{"compound": "SnSi5 (11-20) surface", "space_group": "No. 156", "system": "6.0 Å film, hydrogen-capped", "method": "PBE", "ionization energy [eV]": 4.87}
{"compound": "BiSbSeSTe", "system": "free-standing 2D crystal", "method": "PBE", "ionization energy [eV]": 5.73}